Calculated properties

Crystal, Space group, System, Method, Remark, Result
monoclinic SnGe6Se3Te4, "Cm, monoclinic", "neutral Ge on the Se site (site 1 of 3), 56-atom host supercell, chemical potentials taken from the elemental phases", PET-OMAD-S (machine-learned potential), -, formation energy E_f 1.22 eV
tetragonal TaTiMo2Al12, "I4/mmm, tetragonal", -, r2SCAN+rVV10, -, DOS within ~0.4 eV of EF 0.343 states/eV per atom
rhombohedral LaAgAl4Ge2, "R-3m, rhombohedral", -, rev-vdW-DF2, -, DOS within ~0.4 eV of EF 0.260 states/eV per atom
rhombohedral RbAgF2, "R-3m, rhombohedral", -, MVS, -, computed energy band gap 3.18 eV
KRh2P2, I4/mmm, "(101) surface, 11.1 Å film", PBEsol, -, E_vac − EF 4.42 eV
hexagonal Ti3Co2Cu3, "P-62m, hexagonal", "Cu-site Pd, substituted fraction x = 1/9", HSE06, -, substitutional energy -1.15 eV
tetragonal Ti3Nb2(001), "I4/mmm, tetragonal", slab thickness = 14.5 Å, HSE06, doubtful: it includes the strain energy of another functional's geometry, surface energy per unit area 1.77 J m⁻²
Fr2Li2ZnHgSe4, C222, -, PET-MAD-S 1.6 (machine-learned potential), -, atomic volume 28.8 A^3/atom
monoclinic Y4CoAg, "C2/c, monoclinic", -, LDA, doubtful: it includes the strain energy of another functional's geometry, ΔHf -0.20 eV per atom
cubic Nb3Mo, "Fm-3m, cubic", "neutral vacancy on the Mo sublattice, cell size N_atoms = 32", HSE06, -, DOS within ~0.4 eV of EF 0.950 states/eV per atom
CsLiI2, P4/nmm, -, PBEsol, without LO-TO splitting, highest-frequency Γ mode without LO–TO splitting 330 cm-1
monoclinic Sc5Se8, "C2/m, monoclinic", "neutral Sc self-interstitial, Se-rich limit, 26-atom supercell", MACE-MPA-0 (machine-learned potential), -, formation energy E_f 0.19 eV
monoclinic SnSe3, "P21/m, monoclinic", -, PET-MAD-S 1.6 (machine-learned potential), -, ΔHf -0.16 eV per atom
Cr4Ni, Fmmm, "(010) surface, 3.9 Å film", PBEsol, -, surface energy per unit area 3.10 J m⁻²
orthorhombic RbCa2Cl5, "Immm, orthorhombic", -, PBEsol, -, ΔHf -2.36 eV per atom
Y4In2O, P21/m, "P substituting for O, 1 in 4", MS-B86bl, doubtful: it includes the strain energy of another functional's geometry, substitutional energy 4.16 eV